DFT results

| Compound | System | Functional | Remark | Core-level Hf 4f7/2 binding-energy shift (relative to the substrate's own line) [eV] | Initial-state part of the Hf 4f7/2 shift (relative to the substrate's own line) [eV] | Final-state (screening) part of the Hf 4f7/2 shift (relative to the substrate's own line) [eV] |
|---|---|---|---|---|---|---|
| surface-hydroxylated m-HfO₂(1̄11) (2.3 OH_t and 2.3 OH_br per nm²) | surface Hf atom (bonded to 6 O; 2.1 Å below the adsorbate-free surface's top heavy atom) beside the adsorbed product of the step O-H* + (O)2Hf(NMe2)2* → (O)3Hf(NMe2)* + HNMe2 (earlier: Hf(NMe2)4 binds at O-H and loses NMe2 as HNMe2, then the grafted group loses NMe2 as HNMe2 to another O-H), coverage 0.76 per nm² | r2SCAN ΔSCF on r2SCAN+rVV10 geometries | its lab check passed, but had no case like this; the product may have lower forms; less sure for a transition metal in a compound | -0.03 | -0.13 | 0.10 |